DFT results

DFT-r2SCAN run on LaSiP3 (Pna2_1, orthorhombic) finished: density-of-states mass of conduction electrons = 1.3 m0, conduction-band effective DOS at 300 K = 3.8e+19 cm⁻³, energy offset of the second conduction band from the first = 0.00 eV, hole mass = 2.5 m0, m_h* (DOS) = 4.2 m0, VB effective density of states at 300 K = 2.1e+20 cm⁻³
r2SCAN+rVV10 run on barium selenide (R3m, rhombohedral) finished: density-of-states mass of conduction electrons = 1.3 m0, conduction-band effective DOS at 300 K = 3.6e+19 cm⁻³, energy offset of the second conduction band from the first = 1.78 eV, hole mass = 0.63 m0, m_h* (DOS) = 0.79 m0, VB effective density of states at 300 K = 1.8e+19 cm⁻³
r2SCAN+rVV10 run on Cs2TiBr2F4 (I4/mmm) finished: density-of-states mass of conduction electrons = 22 m0, conduction-band effective DOS at 300 K = 2.7e+21 cm⁻³, energy offset of the second conduction band from the first = 0.00 eV, hole mass = 1.2 m0, m_h* (DOS) = 5.2 m0, VB effective density of states at 300 K = 3e+20 cm⁻³
r2SCAN+rVV10 run on K3Sm2DyS6 (C2/m, monoclinic) finished: density-of-states mass of conduction electrons = 1.4 m0, conduction-band effective DOS at 300 K = 4.1e+19 cm⁻³, energy offset of the second conduction band from the first = 0.46 eV, hole mass = 0.91 m0, m_h* (DOS) = 1.7 m0, VB effective density of states at 300 K = 5.4e+19 cm⁻³
r2SCAN+rVV10 run on Cs4NpCl7 (C2/m, monoclinic) finished: density-of-states mass of conduction electrons = 18 m0, conduction-band effective DOS at 300 K = 1.9e+21 cm⁻³, energy of the next same-spin conduction band above the lowest conduction band = 0.06 eV, m_h* (DOS) = 15 m0, VB effective density of states at 300 K = 1.4e+21 cm⁻³, splitting between the top valence band and the next same-spin band = 0.15 eV
DFT-r2SCAN run on YAlS3 (R-3, rhombohedral) finished: density-of-states mass of conduction electrons = 4.5 m0, conduction-band effective DOS at 300 K = 2.4e+20 cm⁻³, energy offset of the second conduction band from the first = 0.35 eV, hole mass = 0.96 m0, m_h* (DOS) = 1.9 m0, VB effective density of states at 300 K = 6.5e+19 cm⁻³
r2SCAN+rVV10 run on C30H24N10O2 (P-1) finished: density-of-states mass of conduction electrons = 4.4 m0, conduction-band effective DOS at 300 K = 2.3e+20 cm⁻³, energy offset of the second conduction band from the first = 0.16 eV, m_h* (DOS) = 19 m0, VB effective density of states at 300 K = 2.1e+21 cm⁻³, splitting of the top two valence bands = 1.07 eV
r2SCAN+rVV10 run on Ca3P2 (C2/m) finished: density-of-states mass of conduction electrons = 3.6 m0, conduction-band effective DOS at 300 K = 1.7e+20 cm⁻³, energy offset of the second conduction band from the first = 0.02 eV, hole mass = 1.5 m0, m_h* (DOS) = 3.8 m0, VB effective density of states at 300 K = 1.8e+20 cm⁻³
r2SCAN+U run on TaVO4 (I4_1md, tetragonal) finished: density-of-states mass of conduction electrons = 3.9 m0, conduction-band effective DOS at 300 K = 1.9e+20 cm⁻³, energy of the next same-spin conduction band above the lowest conduction band = 0.11 eV, separation between the spin-up and spin-down conduction band minima = 0.73 eV, hole mass = 5.1 m0, m_h* (DOS) = 8.4 m0
r2SCAN+rVV10 run on C4H8AgBF4S2 (P-1, triclinic) finished: density-of-states mass of conduction electrons = 3.5 m0, conduction-band effective DOS at 300 K = 1.7e+20 cm⁻³, energy offset of the second conduction band from the first = 0.85 eV, hole mass = 3.7 m0, m_h* (DOS) = 6.4 m0, VB effective density of states at 300 K = 4.1e+20 cm⁻³
DFT-r2SCAN run on GaPSeS3 (P1) finished: density-of-states mass of conduction electrons = 1.1 m0, conduction-band effective DOS at 300 K = 2.7e+19 cm⁻³, energy offset of the second conduction band from the first = 0.65 eV, hole mass = 0.99 m0, m_h* (DOS) = 0.99 m0, VB effective density of states at 300 K = 2.5e+19 cm⁻³
DFT-r2SCAN run on ordered Sr1.5Ca0.5PuN3 (C2/m, monoclinic) finished: density-of-states mass of conduction electrons = 5.0 m0, conduction-band effective DOS at 300 K = 2.8e+20 cm⁻³, energy of the next same-spin conduction band above the lowest conduction band = 0.01 eV, separation between the spin-up and spin-down conduction band minima = 0.44 eV, hole mass = 1.1 m0, m_h* (DOS) = 0.71 m0